First-principles data

## tetragonal Pd9 Sb1 Sn2 [P4/mmm, tetragonal]
r2SCAN results
N_4d(EF) of Pd in states/(eV·Pd atom): 0.20
N_5s(EF) of Sn in states/(eV·Sn atom): 0.022
N_5p(EF) of Sn in states/(eV·Sn atom): 0.23
N_5s(EF) of Sb in states/(eV·Sb atom): 0.036
N_5p(EF) of Sb in states/(eV·Sb atom): 0.60

## orthorhombic Al1 Rh3 Zn2 [Cmmm, orthorhombic]
r2SCAN results
Re(ε) at 633 nm: -0.63
imaginary permittivity ε″ at 633 nm: 14

## rhombohedral Pt3 Si1 Y2 [R-3m, rhombohedral]
r2SCAN results
second-order elastic constant C11: 300 GPa
second-order elastic constant C12: 95.3 GPa
second-order elastic constant C13: 101 GPa
second-order elastic constant C33: 295 GPa
second-order elastic constant C44: 54.0 GPa
second-order elastic constant C14: -5.7 GPa

## orthorhombic Ca1 Ga4 Ir1 [Pmma, orthorhombic]
r2SCAN results
Re(ε) at 633 nm: 15
imaginary permittivity ε″ at 633 nm: 30

## orthorhombic Au6 In1 La1 [Pmm2, orthorhombic]
r2SCAN results
400–700 nm absorption cross section per volume of a sphere in water in the small-particle limit: 24 μm²/μm³
700–1350 nm absorption cross section per volume of a sphere in water in the small-particle limit: 3.5 μm²/μm³

## Cs2Te5 [Cmcm]
r2SCAN+rVV10 results
hole mass along the a-axis: 0.27 m_e
hole effective mass along [001]: 0.62 m_e
hole eff. mass (b direction): 0.95 m_e

## monoclinic Al2 Br8 Fe1 [C2/m, monoclinic]
r2SCAN+U+rVV10 shifted to the HSE06 gap results
n∞: 1.83
optical dielectric constant: 3.36
real refractive index (589 nm): 1.87
Δn(λ → ∞): 0.057
double refraction for 589 nm light: 0.063
Abbe number Vd: 31

## tetragonal Ag2 Ca1 Zn2 [I4/mmm, tetragonal]
r2SCAN results
imaginary dielectric function ε2 (interband only) at 0.5 eV: 93
imaginary dielectric function ε2 (interband only) at 0.75 eV: 55
imaginary dielectric function ε2 (interband only) at 1 eV: 37
imaginary dielectric function ε2 (interband only) at 1.25 eV: 16
imaginary dielectric function ε2 (interband only) at 1.5 eV: 14
imaginary dielectric function ε2 (interband only) at 2 eV: 7.3

## LaNiBC [P4/nmm]
r2SCAN results
Re(ε) at 633 nm: 4.0
imaginary permittivity ε″ at 633 nm: 16

## tetragonal As1 Ca1 F1 Zn1 [P4/nmm, tetragonal]
HSE06 results
theoretical bandgap energy: 1.9 eV

## Sr2AgGa3Sn4 [P-4m2]
r2SCAN results
Ag 4d PDOS per atom integrated over occupied states: 9.8
centre of gravity of the occupied Ag 4d states with respect to the Fermi energy: -5.19 eV
Ga 4s PDOS per atom integrated over occupied states: 1.2
centre of gravity of the occupied Ga 4s states with respect to the Fermi energy: -6.66 eV
Ga 4p PDOS per atom integrated over occupied states: 2.3
centre of gravity of the occupied Ga 4p states with respect to the Fermi energy: -3.74 eV

## monoclinic Al2 Ba5 Sn5 [C2/m, monoclinic]
r2SCAN results
Sn 5p PDOS per atom integrated over occupied states: 3.5
centre of gravity of the occupied Sn 5p states with respect to the Fermi energy: -1.48 eV

## monoclinic Pa1 Pb1 Pd1 Se3 [P21/m, monoclinic]
r2SCAN+rVV10 shifted to the HSE06 gap results
theoretical absorption edge offset above Eg: 0.19 eV
direct absorption onset at α = 10 μm⁻¹: 1.79 eV
linear absorption coefficient (direct transitions, 589 nm): 7.5 per μm
limiting efficiency of a 0.5-micrometre-thick solar cell based on the direct absorption spectrum: 25.4 %

## Rb2MnBr4 [P21/m]
HSE06 results
theoretical minimum direct band gap: 4.81 eV

## tetragonal Ag1 Be1 O4 P1 [I-4, tetragonal]
r2SCAN results
average Bader volume of Ag: 19.1 Å^3
average Bader volume of Be: 1.4 Å^3
average Bader volume of P: 2.6 Å^3
average Bader volume of O: 14.7 Å^3

## YPu2I6 [C2/m]
r2SCAN+rVV10 results
Bader partial charge averaged over Y sites: 1.80 e
Bader partial charge averaged over Pu sites: 1.19 e
Bader partial charge averaged over I sites: -0.70 e

## orthorhombic Co2 Ga1 Sc6 [Immm, orthorhombic]
r2SCAN results
electronic density of states at the Fermi level N(EF): 0.81 per eV per atom

## tetragonal K2 Na1 O4 Tc1 [I-4, tetragonal]
r2SCAN results
closest Tc–O contact distance: 1.81 Å
closest Na–O contact distance: 2.29 Å
closest K–O contact distance: 2.68 Å

## monoclinic ordered Rb0.4Na0.6Br [C2/m, monoclinic]
r2SCAN+rVV10 results
hole effective mass at 11 degrees from the crystallographic c direction: 1.1 m_e
hole effective mass at 11° from the a* axis: 5.5 m_e
hole eff. mass (b direction): 13 m_e

## AgPdIrF6 [P42nm]
r2SCAN results
average Bader volume of Ag: 18.3 Å^3
average Bader volume of Pd: 16.8 Å^3
average Bader volume of Ir: 14.2 Å^3
average Bader volume of F: 13.4 Å^3

## TaRu6In5 [Cmmm]
r2SCAN results
average interband contribution to Im(ε) in the 800–2500 nm range: 17

## orthorhombic Cu2 Ge3 Sc2 [Cmcm, orthorhombic]
r2SCAN results
Ge 4p PDOS per atom integrated over occupied states: 3.3
centre of gravity of the occupied Ge 4p states with respect to the Fermi energy: -3.85 eV

## triclinic Fe5 Li2 O16 P4 [P-1, triclinic]
r2SCAN+U results
largest sphere-integrated spin magnetisation: 3.47 Bohr magnetons

## orthorhombic Al1 Ge2 Pd8 [Immm, orthorhombic]
r2SCAN results
volume: 15 Å3/atom